formula & functional & remark & log10 of the forward rate constant in s⁻¹ (200 °C, per site at unit coverages) & log10 of the forward rate constant in s⁻¹ (300 °C, per site at unit coverages) & log10 of the forward rate constant in s⁻¹ (400 °C, per site at unit coverages) & log10 of the backward rate constant in s⁻¹ (300 °C, per site at unit coverages) \\
\hline
elementary step H$_2$* + Br* → HBr* + H* on Mo$_5$Si$_3$(110) with Si termination & harmonic transition-state theory on optB88-vdW//rev-vdW-DF2 & the same calculation in rev-vdW-DF2 missed its lab check on barriers; DFT didn't follow the whole path & -6.2 & -3.5 & -1.6 & 7.8 \\